Within rev-vdW-DF2//r2SCAN+rVV10, the reaction Ti* + 4 Htfac(g) → Ti vacancy holding 4 H + Ti(tfac)4(g) (tfac = trifluoroacetylacetonate) at a top Ti atom (originally bonded to 5 O) on bare rutile TiO2(110) (1.15 nm² cell) (remark: r2SCAN+rVV10 missed its lab check on which materials etch; sensitive to the slab's thickness) is found to have an overall reaction energy per removed atom of -1.05 eV.
Within harmonic transition-state theory on r2SCAN+rVV10//rev-vdW-DF2, the reaction Rh(EtCp)(cod)* → Rh(cyclo[CH2CH2CHCHCH2CHCHCH])(EtCp)* + H* on Rh(211) (cod: 1,5-cyclooctadiene) (remark: the same calculation in rev-vdW-DF2 missed its lab check on barriers; the slab's lower magnetic state isn't used) is found to have a log10 of the reaction probability per gas-surface collision at 300 °C of 0.0.
Within r2SCAN+rVV10, HfO2 (Pbcn, SG 60) with tin at 6.25% of cation sites (clamped to the polar phase's (001) plane at -2% biaxial strain, in its own lowest orientation, one quasi-random Hf30Sn2O64 cell) is found to have a mean Sn charge state from Bader partitioning, positive for electron loss of 2.62 e, a mean Hf charge state from Bader partitioning, positive for electron loss of 2.74 e and a mean O charge state from Bader partitioning, positive for electron loss of -1.37 e.
Within r2SCAN on HSE06 geometries, the Si–Si complex (Si_Al–Si_Al) in alpha-Al2O3 (charge +1, spin 1/2, about C1 symmetry, nucleus: O with 1 Si at 1.73 Å and 3 Al at 1.89 to 2.07 Å, 1.73 Å from the atom with the most spin) (remark: this charge is never the stable one) is found to have a Voronoi spin population of the atom of 0.052 electrons.
Within a mean-field microkinetic model on r2SCAN+rVV10//rev-vdW-DF2 (worse than guessing on published processes), thermal ALD of CoAl on Al/Co-terminated CoAl(110) from Co(tmeda)Cl2, then Al(CH3)3 (doses: 10 Pa for 2 s then 100 Pa for 10 s, with 5 s purges, tmeda: tetramethylethylenediamine) (remark: this model missed its lab check; the model has no sink for the precursor's carbon, so any that stays limits growth; the slab's lower magnetic state isn't used; no growth of CoAl, with solid C favoured; that may be false, as this functional puts deposition too far uphill) is found to have a net number of Al atoms deposited per unit area per cycle at 100 °C of 0.00 atoms/nm² and a net number of Co atoms deposited per unit area per cycle at 100 °C of 0.00 atoms/nm².
A Be-for-Mo substitution (Be_Mo) in 2H-MoSe2 was studied in DD-RSH-CAM, where its ZPL energy for hole capture by the -2 charge state equals 1.02 eV, its lattice relaxation energy for hole capture by the -2 charge state equals 0.05 eV, its free-to-bound emission peak (radiative hole capture, initial q = -2) equals 0.97 eV and its full width at half maximum of the emission band at 300 K for hole capture at charge -2 equals 0.12 eV.
Within DD-PBE0 on HSE06 geometries, a Ta-for-Ga substitution (Ta_Ga) in zinc-blende GaAs (F-43m, #216) (charge +1, spin 1/2, about D2d symmetry, nucleus: Ga with 4 As at 2.45 to 2.50 Å, 4.04 Å from the atom with the most spin, mean of 4 alike) (remark: the isotropic part lacks core polarization) is found to have an A_iso(⁶⁹Ga) of 3.69 MHz and a ⁶⁹Ga anisotropic hyperfine parameter b (A∥ = a + 2b) of -0.75 MHz.
cobalt segregated at the Ir(111)∥Ti(0001) coincidence interface (one solute atom per 1.02 nm², matched at 16:13 surface cells, rotated by 13.9°, Ti strained by 2.7% and 2.7%) was studied in DFT (PBEsol) (remark: not checked against measurements; an idealized interface, with no sites tried inside the Ti; the interface's composition is only metastable; a lower structure may exist), where its segregation energy at the most stable site, relative to a substitutional site in bulk Ir (negative = favorable segregation) equals -0.15 eV.
Within PBEsol on HSE06 geometries, an In dangling bond (backed by two P and one O) (charge 0; spin moment 1 μB; 0.4 Å into the InP from the interface; nearest its centre are In at 0.0 Å, O at 2.2 Å and P at 2.6 Å) in a stack of Al2O3/In-terminated InP(001) (remark: atoms' shifts narrowly missed their lab check; one small model of the interface) is found to have a defect-induced initial-state ΔE_B(O 1s) for one atom at a distance of 3.8 Å from the defect center of 0.08 eV, a defect-induced initial-state ΔE_B(In 3d) for one atom at a distance of 3.9 Å from the defect center of -0.06 eV, a defect-induced O 1s BE shift without final-state effects (mean of 2 atoms 4.0 Å from the defect center) of 0.01 eV, a defect-induced initial-state ΔE_B(Al 2p) for one atom at a distance of 4.1 Å from the defect center of 0.04 eV, a defect-induced In 3d BE shift without final-state effects (mean of 2 atoms 4.2 Å from the defect center) of 0.00 eV and a defect-induced In 3d BE shift without final-state effects (mean of 3 atoms 4.3 Å from the defect center) of 0.00 eV.
Within r2SCAN meta-GGA, diffusion of the Ti vacancy along the Σ5 (001) twist grain boundary in rock-salt TiN (remark: not checked against measurements) is found to have an activation energy for migration along [310] of 1.94 eV, an activation energy for migration along [-130] of 1.94 eV, an excess migration barrier over bulk for the easiest direction of -1.93 eV and a migration barrier in the easiest direction minus the bulk's, plus the segregation energy of -2.85 eV.
Within binary-encounter-Bethe (BEB) theory on G0W0 levels//ωB97X-D3(BJ), gaseous PbOF (name: fluorooxolead) (remark: not checked against measurements; too low, as an outer core shell is left out) is found to have a total electron-impact ionization cross section Q_ion(100 eV) of 6.57 Å², a total electron-impact ionization cross section Q_ion(200 eV) of 5.50 Å², a total electron-impact ionization cross section Q_ion(500 eV) of 3.39 Å² and a total electron-impact ionization cross section Q_ion(1000 eV) of 2.09 Å².
Within r2SCAN+rVV10//rev-vdW-DF2, tmeda adsorbed on Co/Si-terminated CoSi2(110) (tmeda: tetramethylethylenediamine) (remark: the same calculation in rev-vdW-DF2 missed its lab check on binding energies) is found to have a ΔG_ads (harmonic approximation, 200 °C, 10 Pa) of -0.13 eV, a ΔG_ads (harmonic approximation, 300 °C, 10 Pa) of 0.18 eV and a ΔG_ads (harmonic approximation, 400 °C, 10 Pa) of 0.48 eV.
Within r2SCAN meta-GGA, a Zn atom (bonded to 4 O; to 5 O without the defect; 2.15 Å from the defect) at an O vacancy (charge +2; the missing O was bonded to 2 Ga and 2 Zn; nearest metals Ga at 1.8 Å, Ga at 2.0 Å, Zn at 2.1 Å, Zn at 2.6 Å and Zn at 3.4 Å) in a-Ga-Zn-O (cation ratio Ga:Zn = 1:1) (remark: such values missed their lab check; a learned potential made the glass) is found to have a ⁶⁷Zn quadrupole coupling constant (C_Q) of 24.9 MHz and a quadrupole asymmetry parameter η of 0.28.
Within RPBE, S at the Σ11 (113)[1-10] symmetric tilt grain boundary in fcc Ag (one solute atom per 0.70 nm²) (remark: only its sign in r2SCAN was checked against measurements) is found to have a Rice-Wang strengthening energy per solute atom (positive = strengthening, negative = embrittling), solute left at its as-cleaved site of -0.82 eV.
Within r2SCAN on HSE06 geometries, Pt on Si's site in 3C-SiC (F-43m) (3C polytype, charge +1, spin 1/2, about C1 symmetry, nucleus: Si with 4 C at 1.88 to 1.90 Å, 3.15 Å from the atom with the most spin) is found to have a Voronoi spin population of the atom of 0.015 electrons.
A substitutional Cu atom (Cu_Ge) in diamond-cubic Ge (at the measured lattice, charge -2, spin 1/2, about Cs symmetry, nucleus: Ge with 1 Cu at 2.30 Å and 3 Ge at 2.43 to 2.47 Å, 3.73 Å from the atom with the most spin, mean of 2 alike) was studied in HSE06 hybrid DFT (remark: probably depends on the cell's size; sensitive to the k-mesh), where its Voronoi spin population of the atom equals 0.047 electrons, its s-orbital spin population in the atom's PAW sphere equals 0.006 electrons, its atomic p spin population ρ_p (PAW sphere) equals 0.021 electrons and its N_d↑ − N_d↓ in the atom's PAW sphere equals 0.002 electrons.
Within r2SCAN with semicore states, a Zn atom (bonded to 4 O at 1.92 to 1.98 Å) in a-In-Zn-O (cation ratio In:Zn = 1:5) (defect-free, quenched sample 4) (remark: such values missed their lab check; a learned potential made the glass; the sign means little, as η is near 1) is found to have a ⁶⁷Zn quadrupole coupling constant (C_Q) of 19.9 MHz.
Within r2SCAN ΔSCF on r2SCAN+rVV10 geometries, a C atom (bonded to 3 H and Al, and to Al of the surface) of intact adsorbed AlMe2Cl on AlN(0001) slab with three F adatoms per four first-layer Al atoms (coverage 1.00 per nm²) (remark: not checked against measurements; the slab has an unscreened polarization field; at best metastable, as a reacted form is lower; a bond of the surface opens) is found to have a C 1s binding energy shift relative to C bonded to 3 H and Al in gas-phase AlMe2Cl of 0.35 eV, an initial-state term of the C 1s core-level shift versus C with 3 H and Al neighbours in AlMe2Cl vapour of 1.78 eV and a ΔE_FS for C 1s relative to C bonded to 3 H and Al in gaseous AlMe2Cl of -1.43 eV.
The reaction Ta-N-H* + TiCl4 → Ta-N-TiCl3* + HCl (next cycle's ligand exchange; following N-H* + TaCl5 → N-TaCl4* + HCl and then N-TaCl4* + NH3 → N-TaCl3(NH2)* + HCl and then N-TaCl3(NH2)* + NH3 → N-TaCl2(NH2)2* + HCl and then N-TaCl2(NH2)2* + NH3 → N-TaCl(NH2)3* + HCl and then N-TaCl(NH2)3* + NH3 → N-Ta(NH2)4* + HCl; the grafted Ta is bonded to one NH of the surface) on β-Si3N4(0001) with 6.0 NH2 and 6.0 NH per nm² (1.50 nm² cell) was studied in r2SCAN+rVV10 (remark: this method missed its lab check on barriers; a higher saddle may lie on the way; the saddle covers only a later part of the step; the saddle covers only part of the step), where its ΔE‡_rev (adsorbed products → TS) equals 0.02 eV.
Within HSE06 hybrid DFT, O vacancy in the vicinity of the a-Al2O3/a-HfO2 interface (4.1 Å into the amorphous HfO2 from interface 1, at a site bonded to 3 Hf) (remark: one site in one model) is found to have a total spin moment in charge state -1 of 1 μ_B, a minimum Hf–Hf distance across the vacancy (q = -1) of 3.39 Å and a Hirshfeld spin population of the most spin-polarized atom, Hf, charge state -1 of 0.36 μ_B.
Within r2SCAN+rVV10, Er on Mo's site in 2H-MoTe2 (P63/mmc) (remark: the spin is unsure) is found to have a non-4f unpaired-electron count for net charge 0 of 1, a non-4f unpaired-electron count for net charge -1 of 2, a non-4f unpaired-electron count for net charge -2 of 1 and a non-4f unpaired-electron count for net charge -3 of 0.0.
An interstitial Al atom (Al_i) in GaSb-I (charge +1, no free-carrier scattering) was studied in r2SCAN + T-matrix and Boltzmann transport (remark: this method missed its lab check on dopants that give free carriers; the defect's scattering is probably a little low), where its n_defect for a 10% reduction in κ_L at 300 K equals 9.2e+18 per cm³ and its n_defect for a 50% reduction in κ_L at 300 K equals 1.5e+20 per cm³.
Within HSE06-D3(BJ)//r2SCAN+rVV10, the reaction O-H* + In(EtCp) → O-In* + EtCpH (first ligand exchange) on bixbyite In2O3(111) ALD starting surface with 3.4 bridging hydroxyls (OH) per nm² (1.78 nm² cell) (remark: not checked against measurements) is found to have a reaction energy with both reactants and products at infinite separation of 0.33 eV, a reaction energy for the lowest-energy site found, between separated reactants and separated products of -0.23 eV, a reaction energy ΔE, separated reactants → adsorbed products (before desorption) of -0.56 eV and a ΔE_des of the gaseous product of 0.89 eV.
Within r2SCAN+rVV10//rev-vdW-DF2, the reaction N2* → 2 N* on Al-terminated D023-ZrAl3(110) (remark: not checked against measurements) is found to have an energy of reaction with all species adsorbed separately of -2.36 eV.
Within r2SCAN with semicore states, an O atom (bonded to 2 In and 1 Ga at 1.86 to 2.19 Å) in a-In-Ga-O (cation ratio In:Ga = 3:1) (defect-free, quenched sample 5) (remark: such values missed their lab check; a learned potential made the glass) is found to have a ¹⁷O C_Q of 3.94 MHz.
One N2 molecule in GeSe glass (at one cell's lowest site, centred 2.87 Å from the nearest atom of the undisturbed glass, closest contact N to Ge 3.07 Å, at rest) was studied in r2SCAN+rVV10 (remark: a learned potential made the glass), where its guest harm. vib. freq. (highest, glass fixed) equals 2430 cm⁻¹, its 2nd highest guest harmonic frequency in the frozen-host approximation equals 200 cm⁻¹, its guest harm. vib. freq. (3rd highest, glass fixed) equals 160 cm⁻¹, its 4th highest harmonic vibrational wavenumber of the guest in the rigid glass equals 140 cm⁻¹, its 5th highest harmonic vibrational wavenumber of the guest in the rigid glass equals 110 cm⁻¹ and its 6th highest harmonic vibrational wavenumber of the guest in the rigid glass equals 100 cm⁻¹.
Within transition-state theory on r2SCAN+rVV10, the reaction Ta-O + HCl → Ta-Cl + H-O of one molecule with one Ta-O bond in Ta2O5 glass (at one 2.01 Å bond picked for a low transition state, with the attacked Ta bonded to 5 O, and the leaving O to 3 Ta at angles of 100° and 141° to the bond) (remark: not checked against measurements; a learned potential made the glass; the attacked bond doesn't fully break; no tunnelling or back reaction) is found to have a log10(A/s⁻¹) at 25 °C (ZPE term included in A) of 13.4, a log10(A/s⁻¹) at 400 °C (ZPE term included in A) of 12.8 and a log10(A/s⁻¹) at 900 °C (ZPE term included in A) of 12.7.
Within r2SCAN on HSE06 geometries, C on O's site next to Sc on Hf's site in monoclinic HfO2 (P21/c) (charge +2, spin 1/2, on the O site with 3 Hf at a mean 2.08 Å, about C1 symmetry, nucleus: Hf with 6 O at 2.03 to 2.29 Å and 1 C at 2.44 Å, 2.44 Å from the atom with the most spin) is found to have a Voronoi spin population of the atom of 0.051 electrons.
Within HSE06 hybrid DFT, the F–H complex (F_O–H_i) in zircon-type ZrSiO4 (charge +1, spin 1/2, about C1 symmetry, nucleus: Zr with 7 O at 2.12 to 2.49 Å and 1 F at 2.35 Å, with the most spin) (remark: this charge is never the stable one) is found to have a Voronoi spin population of the atom of 0.729 electrons, a s-orbital spin population in the atom's PAW sphere of 0.064 electrons, an atomic p spin population ρ_p (PAW sphere) of -0.004 electrons, a N_d↑ − N_d↓ in the atom's PAW sphere of 0.583 electrons and a f-electron spin density integrated over the atomic PAW sphere of 0.001 electrons.
diffusion of the pair of substitutional Zn and a vacancy on Al sites along the Σ5 (310)[001] symmetric tilt grain boundary in L12 Al3Sc was studied in RPBE (remark: not checked against measurements), where its activation energy for migration along [001] equals 0.95 eV, its activation energy for migration along [1-30] equals 1.95 eV, its excess migration barrier over bulk for the easiest direction equals 0.02 eV and its migration barrier in the easiest direction minus the bulk's, plus the segregation energy equals -1.11 eV.
the third transition state in the aqueous cleavage of the Hf-O bond of Hf(OH)3-OHf(OH)3 (a cluster model of HfO2) by oxalic acid (3 further explicit waters, etchant at 1 mol/L, a path on which the metal first binds the new group; at this point: Hf-O breaks) was studied in ωB97M-V/SMD//B3LYP-D4, where its Wiberg bond order (WBO) of the hafnium–oxygen bond to the leaving group equals 0.10, its net atomic charge of the hafnium centre from intrinsic atomic orbitals equals 1.74 e and its IAO charge on the leaving O equals -0.81 e.
Within r2SCAN meta-GGA, interstitial H (charge -1) in a-In-Zn-O (cation ratio In:Zn = 1:2) (remark: not checked against measurements; a learned potential made the glass; with the core hole its sign may differ; some sites may ionize in a larger cell; some sites aren't minima in HSE06; some sites include a lasting rearrangement of the glass; most sites probably have a lower form) is found to have a site-to-site 1σ variation in the initial-state O 1s CLS for 28 sites, each an average over O within 4 Å of the defect, relative to the same atoms without the defect of 0.08 eV.